According to HISS, V_O close to the interface in SiO₂/Si(001) model 3 (5.6 Å into the amorphous SiO2 from interface 1, at a site bonded to 2 Si) (remark: one site in one model; one charge is only metastable; not converged with the cell's size; the same calculation in HSE06 missed its lab check) has an Et − Ev (+1/0), Si of -1.32 eV.
At the transition-state theory with Eckart tunneling on ωB97M-V//ωB97X-D3(BJ) level, the gas-phase addition pathway from MoOF₄ + BH₃ to MoH(BH₂O)F₄ (remark: not checked against measurements; may be far slower at low pressure) shows a common logarithm of the limiting high-pressure reaction probability per collision at 100 °C of -7.8, a common logarithm of the limiting high-pressure reaction probability per collision at 200 °C of -6.9, a common logarithm of the limiting high-pressure reaction probability per collision at 300 °C of -6.4 and a common logarithm of the limiting high-pressure reaction probability per collision at 400 °C of -6.0.
At the r2SCAN+rVV10//rev-vdW-DF2 level, the MoO₂Br/Mo(321) adsorption system (remark: the same calculation in rev-vdW-DF2 missed its lab check on binding energies; some starts fell apart, so it may be short-lived) shows a harmonic Gibbs free energy of adsorption at 10 Pa and 200 °C of -5.79 eV, a harmonic Gibbs free energy of adsorption at 10 Pa and 300 °C of -5.49 eV and a harmonic Gibbs free energy of adsorption at 10 Pa and 400 °C of -5.19 eV.
According to transition-state theory on r2SCAN+rVV10, MoO2Br2 adsorbed on a full inhibitor layer of aniline (bound by aniline → C6H6N* + ½ H2; 4.5 per nm²), less one molecule per cell, on bare TiN(100) slab (1.78 nm² cell) (remark: not checked against measurements; with estimated vibrations) has a kB T² d ln k_des/dT for molecular desorption at 400 °C of 3.85 eV, a log10 of the pre-exponential for desorption of the adsorbed molecule without reaction, in s⁻¹, at 400 °C of 19.1, a common logarithm of k_des in s⁻¹ for the molecularly adsorbed species leaving intact at 250 °C of -18.0, a common logarithm of k_des in s⁻¹ for the molecularly adsorbed species leaving intact at 400 °C of -9.7 and a common logarithm of k_des in s⁻¹ for the molecularly adsorbed species leaving intact at 550 °C of -4.5.
According to r2SCAN-D4//ωB97X-D3(BJ), the gas-phase dissociative ionization e⁻ + SiCl3(StBu) → SiCl2(StBu) + Cl⁺ + 2 e⁻ (remark: not checked against measurements) has a thermodynamic threshold (T = 0 K) of 17.49 eV.
According to r2SCAN+rVV10, C2/m β-Ga₂O₃ as a free-standing (100) film of 6 cation layers (indexed on a 12.2 × 3.0 × 5.8 Å cell, 2×1 cell, with 4 HF taken up on each face per 35 Å² cell) (remark: not checked against measurements) has an average q_Bader of surface O bound to 3 cations of -1.28 e, an average bond length of surface H₂O bonded to 1 metal atom of 1.98 Å and an average q_Bader of surface H₂O bound to 1 cation of 0.10 e.
According to HSE06 (partly with r2SCAN force constants) + T-matrix and Boltzmann transport, Al on a lattice site in C (space group Fd3̄m) (charge +1, 2 unpaired electrons, no free-carrier scattering, 1e20 defects/cm³) (remark: the same calculation in r2SCAN missed its lab check on dopants that give free carriers; leaves out scattering by the defect's spin or reorientation; rough, as its spin state depends on the k-points) has a κph at 300 K for a 20 nm phonon-boundary scattering length of 61.3 W/(m K), a κph at 300 K for a 100 nm phonon-boundary scattering length of 158 W/(m K) and a κph at 300 K for a 1000 nm phonon-boundary scattering length of 316 W/(m K).
According to PBEsol on HSE06 geometries, Ti on Hf's site in HfZrO4 (space group Pc) (polar orthorhombic phase, Hf and Zr in alternate (001) planes, charge -2, spin 1, about C1 symmetry, nucleus: Zr with 7 O at 2.05 to 2.34 Å, 3.38 Å from the atom with the most spin) (remark: not checked against measurements) has a quadrupole interaction constant eQV_zz/h for zirconium-91 of 18.1 MHz.
According to rev-vdW-DF2//r2SCAN+rVV10, the reaction O(surface) + H2S(g) → S(surface) + H2O(g) on initially bare monoclinic HfO2(-111), after replacing 3.1 O per nm² by S (1.31 nm² cell) (remark: not checked against measurements) has a mean differential reaction energy over the range from zero to this coverage of -0.06 eV and a ΔEr averaged over the coverage interval starting at 1.5 nm⁻² and ending at this coverage of 0.16 eV.
At the rev-vdW-DF2 level, the reaction CCHCHCCCH2CH2CO* → CCH2CH2CO* + CCHCHC* on Ru(0001) shows a breaking C–C bond length in the transition state of 2.00 Å, a ν‡ (magnitude of the imaginary frequency, fixed slab) of 303 cm^-1, a Bader charge on the adsorbate in the transition state (net) of -1.56 e and a zero-point energy correction to the forward activation energy of -0.03 eV.
According to r2SCAN+rVV10//rev-vdW-DF2, Ir(CH₂CHCH)* → Ir* + CH₂CHCH* on the Ir(111) surface (remark: this method puts whole depositions too far uphill) has a ΔrE for separately adsorbed species of 0.16 eV.
According to r2SCAN on r2SCAN+rVV10 geometries, a surface Al atom (bonded to 3 O, and to O of the adsorbate; 0.2 Å above the adsorbate-free surface's top heavy atom) beside reacted SiMe3(OH) (split into C2H7OSi (on Al and O) and CH3 (on Al)) on clean α-Al₂O₃(0001) surface (coverage 0.73 per nm²) (remark: other products may be lower) has a ground-state Bader charge of Al of 2.47 e and a Bader charge on core-ionised Al, counting the hole's positive charge of 2.97 e.
At the LAK on r2SCAN geometries level, an O atom (bonded to 1 In, 1 Ga and 1 Zn; 3.55 Å from the defect) at an O vacancy (charge 0; the missing O was bonded to 1 In, 1 Ga and 2 Zn; nearest metals In at 1.5 Å, Ga at 1.8 Å, Zn at 2.2 Å, Zn at 2.7 Å and Ga at 3.5 Å) in amorphous InGaZnO4 (cooled at 3 K/ps) (remark: such values missed their lab check; a learned potential made the glass; includes a lasting rearrangement of the glass) shows a ¹⁷O NMR quadrupolar coupling parameter C_Q of 3.88 MHz.
According to r2SCAN-D4/SMD//B3LYP-D4, the aqueous cleavage of the Al-O bond of Al(OH)F(H2O)-OAl(OH)2(H2O) (a cluster model of Al2O3) by HCl (3 further explicit waters, etchant at 1 mol/L, its parts already together, a path on which the metal first binds the new group) (remark: this method missed its lab check; the change with temperature is unreliable; the metal has fewer neighbors than in many solids, so may react far more easily than its film; the metal may hold too few waters; ωB97M-V's barriers on metals are below measured ones; forms with a further bridge, which can be much lower, were left out) has a log10 of the reaction rate per bond in 1/s from the Eyring equation at 80 °C with the preassociated etchant complex at 1 M of 2.2.
According to ωB97M-V/SMD//B3LYP-D4, the aqueous oxidation of the Ge-Ge bond of GeH(SiH3)2-GeH3 (a cluster model of SiGe) by peracetic acid (3 further explicit waters, etchant at 1 mol/L, one-step oxidation) (remark: this method missed its lab check) has a reactant-complex free energy at 25 °C, referenced to the free reactants of 20.6 kJ/mol and a ΔG of the product complex vs. separated reactants (25 °C) of -321.2 kJ/mol.
At the r2SCAN+rVV10 level, HCOOH adsorbed on Si(100)-(2×1), with one H on each dimer atom (coverage 0.85 per nm², intact) (remark: at best metastable, as a reacted form is lower in r2SCAN+rVV10) shows a q_ads (Bader, net) of -0.04 e and a vacuum-level change caused by the adsorbate of -0.23 eV.